We ran r2SCAN0 on a substitutional Se dopant (site 3 of 4) in I in C2 (1/24 substitution) and found that its computed highest occupied to lowest unoccupied eigenvalue gap is 1.719 eV, its net μ_spin per cell is 1 μ_B and its highest spin moment of any atom is 0.544 μ_B.
We ran r2SCAN+D3(BJ)-ATM on a Fr2MoOCl5(100) slab in I4mm (film 3.6 angstroms in thickness) and found that its net magnetization is 0.11 μ_B/atom.
We ran DFT (PBEsol) on ordered W2.5Mo0.5Al in P-4m2 and found that its DOS within ~0.4 eV of E_F is 0.398 states/eV per atom.
We ran HSE06@PBE on an ordered Ga0.8Al0.2As(100) slab in Imm2 (film 4.0 angstroms in thickness) and found that its IP is 5.73 eV.